Computed values

Calculations on the Ge-Zr pair (Ge_Al–Zr_Al) in AlN (aluminum nitride) with PBE0 yield a metastable (2+/+) thermodynamic transition level above the valence band edge of 4.29 eV and a metastable (+/0) thermodynamic transition level above the valence band edge of 4.26 eV.
Calculations on a substitutional Br impurity at the Te site in Sr2TeF2 (space group I4/mmm) with r2SCAN with HSE06 band edges yield a (+/0) thermodynamic transition level above the valence band edge of 2.97 eV and a (+/0) thermodynamic transition level below the conduction band edge of 0.15 eV.
Calculations on a (011)-oriented surface of Zn9Ag2Y3 (space group Immm) (terminated by half a plane of Zn over Zn and YAgZn) with r²SCAN yield a direction-averaged surface stress (tensile positive) of 0.8 N/m.
With HSE, we obtain for S on Ge's site next to a vacancy of Ge in diamond-cubic Ge (space group Fd-3m) (remark: another spin is within 0.1 eV) a total spin moment for q = 0 of 0 Bohr magnetons.
Calculations on a (001)-oriented surface of RuZnO4 (space group P2/c) (terminated by O over O) with r²SCAN yield a surface energy per unit area of 0.96 J/m².
Calculations on the (11-1) surface of wolframite InTaO4 (space group P2/c) (ending in O over O and O, from the bulk band edges) with HSE yield an EA of 3.18 eV.
Calculations on the random-alloy phase of Ta2V0.667Ni0.333O6 (space group P4_2/mnm) with r2SCAN+U yield a mean V–O NN distance of 2.12 Å and a mean Ni–O NN distance of 2.09 Å.
With r2SCAN with HSE06 band edges, we obtain for antisite B on the Al sublattice in CaAlO4B (space group Ccc2) (Δμ at the growth limit of lowest defect ΔH_f) a formation energy E_f of the defect with charge +1 for a Fermi level at the top of the valence band of -1.01 eV and a formation energy E_f of the defect with charge 0 for a Fermi level at the top of the valence band of 0.39 eV.
With r2SCAN with HSE06 band edges, we obtain for a substitutional Sn impurity at the In site in calcium ferrite-type strontium indate (4c site (0.08, 0.25, 0.89), most favorable growth conditions for this defect) (remark: further charges may be stable) a formation energy E_f of the defect with charge +1 for a Fermi level at the top of the valence band of -2.96 eV and a formation energy E_f of the defect with charge 0 for a Fermi level at the top of the valence band of 0.48 eV.
Calculations on BeFr2H4 (space group Pnma) with r²SCAN yield a volume per atom of 20.6 Å³/atom.
With r2SCAN+rVV10 with HSE06 band edges, we obtain for Bi on S's site in KBiS2 (space group R-3m) (remark: further charges may be stable) a zero-phonon line for electron capture in charge state 0 of 1.10 eV, a Franck-Condon shift d_FC for capture of an electron by a center of charge 0 of 0.45 eV, an average phonon energy for electron capture in charge state 0 of 20 meV, a lower bound on the electron–phonon coupling strength (Huang–Rhys S) for electron capture at defect charge 0 of 22.3, a classical CC-diagram barrier to nonradiative electron trapping by a defect of charge 0 of 0.24 eV and a vertical emission energy for radiative electron capture by the 0 state of 0.65 eV.
Calculations on a Ge-site vacancy in quartz-type germanium dioxide with PBE0 (remark: v_Ge can rearrange into a lower defect) yield a metastable (0/−) thermodynamic transition level above the valence band edge of 4.10 eV, a metastable (−/2−) thermodynamic transition level above the valence band edge of 3.73 eV and a metastable (2−/3−) thermodynamic transition level above the valence band edge of 5.38 eV.
With r2SCAN with HSE06 band edges, we obtain for a substitutional N impurity at the O site in GeSe2O6 (space group P2_1/c) (site 4e, (x, y, z) = (0.28, 0.16, 0.98), μ limit with the lowest defect E_form) a defect formation energy at mid-gap of 3.83 eV.
With r²SCAN, we obtain for the (001) surface of La2PdGa7 (space group P4mm) (ending in half a plane of La over Ga) a work function of 2.85 eV.
Calculations on a (001)-oriented surface of Sn4Pd2Sr3 (space group C2/m) (terminated by Sr over Sn) with r²SCAN yield an out-of-plane displacement of outer strontium atoms (positive away from the slab centre) of 0.14 Å.
With r2SCAN with HSE06 band edges, we obtain for an Au-site vacancy in Au2O3 (gold(III) oxide) (space group Fdd2) (remark: further charges may be stable) a N_unpaired (q = +1) of 2, a N_unpaired (q = 0) of 1 and a N_unpaired (q = -2) of 1.
Calculations on Cd4TeSe2S (space group I-42m) with r2SCAN+rVV10 yield an E_f of -0.68 eV atom⁻¹.
With r2SCAN+rVV10 with HSE06 band edges, we obtain for a substitutional N impurity at the Te site in ordered MgTe0.25Se0.75 (space group R3m) (Δμ at the growth limit of lowest defect ΔH_f) (remark: further charges may be stable) a defect formation energy at mid-gap of 0.80 eV.
With r²SCAN, we obtain for a (211)-oriented surface of cubic perovskite strontium chromite (terminated by half a plane of O over SrCrO) a Cr magnetic moment (topmost sites, within atomic spheres) of 0.67 Bohr magnetons.
With HSE, we obtain for interstitial O in ordered In1.5Al0.5O3 (space group R-3) (remark: further charges may be stable) a (+/0) thermodynamic transition level above the valence band edge of 0.85 eV, a (+/0) thermodynamic transition level below the conduction band edge of 2.49 eV, a (0/2−) thermodynamic transition level above the valence band edge of 3.10 eV and a (0/2−) thermodynamic transition level below the conduction band edge of 0.24 eV.
With r²SCAN, we obtain for a (101)-oriented surface of Ni4Mn (space group I4/m) (terminated by half a plane of Mn over Ni) a Mn magnetic moment (topmost sites, within atomic spheres) of 4.04 Bohr magnetons and a Ni magnetic moment (topmost sites, within atomic spheres) of 0.95 Bohr magnetons.
With r2SCAN+rVV10, we obtain for a (0001)-oriented surface of IrInSe3 (space group R-3) (terminated by half a plane of In over 3 Se, from the bulk band edges) an ionization potential of 5.03 eV.
With r²SCAN, we obtain for the (10-11) surface of Sc3Rh4Zn (space group R-3m) (ending in half a plane of Zn over Rh) a work function of 3.79 eV.
With r²SCAN, we obtain for the (100) surface of Sc2Rh4InAl (space group P4/mmm) (ending in ScRh2In over ScRh2Al and, on the other side, ending in ScRh2Al over ScRh2In) a mean E_surf of 1.80 J/m² and a mean tensile surface stress averaged over in-plane directions of 2.7 N/m.